Simulation summary

- ZrO2 (zirconia) [P42/nmc, No. 137], neutral Li_i, in the oxygen-rich limit, using a cell of 24 atoms: GGA-PBEsol formation energy 1.7 eV
- Pt2Si [I4/mmm], neutral Pt-on-Si antisite, 24-atom cell, Si-rich: PET-OMat-S (machine-learned potential) formation energy 4.2 eV